Task: estimate the PBEsol result for the point defect V_Cu^× in half-Heusler CuMgSn (cell size N_atoms = 24).
Answer: average outward breathing displacement of the defect's nearest neighbours -0.030 Å and displacement d_max of the most displaced host atom 0.158 Å

Q: What does PBE0@PBE give for a scheelite-type INaO4(001) slab [I41/a] (film thickness 14.7 Å)?
A: The calculated Eg (direct) is 5.015 eV.